Compound; Symmetry; Functional; Result
CuScSe2; P3m1; r²SCAN; "Pugh's ductility index (B/G) 2.37; longitudinal sound velocity 4.74 km s⁻¹; transverse acoustic velocity 2.46 km s⁻¹; average sound velocity 2.76 km s⁻¹; Debye temperature 298 K; κ_min 0.71 W/(m K)"
GaAu₅; P2₁/m, #11; r²SCAN; ρλ product along the least favorable axis 15.5 ×10⁻¹⁶ Ω m²
Sc₇Cl₁₂; R3, #146; r²SCAN; "band gap pressure coefficient 17.2 meV/GPa; calculated band gap volume deformation potential -0.56 eV; calculated logarithmic volume derivative of the minimum direct bandgap -0.66 eV; normalized volume derivative of the magnetic moment, (V/M)(dM/dV) 0.69; bulk modulus under hydrostatic loading 32.6 GPa"
Ba₃GeS₅; I4/mcm, #140; r2SCAN+rVV10; "effective mass of conduction electrons within the a–b plane 0.58 m0; m_e* along c 0.68 m0"
CaSrGe₃; Cmcm, #63; r²SCAN; "mean Bader atomic volume of strontium 20.3 Å³; mean Bader atomic volume of calcium 15.1 Å³; mean Bader atomic volume of germanium 30.7 Å³"
Pd₂CuNa₂O₆; C2/m, #12; r2SCAN+U; "shortest Cu–O distance 1.95 Å; shortest Pd–O distance 2.00 Å; shortest Na–O distance 2.36 Å"
full-Heusler AlNbFe₂; Fm3̄m, #225; r²SCAN; bulk modulus B 227 GPa
Pu₃Cs₄Si₄O₁₇; C2/m, #12; r²SCAN; m_e* along c 0.40 m0
In₈IrCe₂; P4/mmm, #123; r²SCAN; "mean Bader effective charge Q_B of Ce 1.22 e; mean Bader effective charge Q_B of Ir -1.37 e; mean Bader effective charge Q_B of In -0.13 e"
RhCoSb₂; Pnnm, #58; r²SCAN; enthalpy of formation -0.25 eV/atom
Tl2FeVF6; I4/mmm; r2SCAN+U; total magnetic moment per atom 0.00 μB per atom
C₁₂H₆N₁₈ORb₂; C2/c, #15; r2SCAN+rVV10; bulk modulus B 20 GPa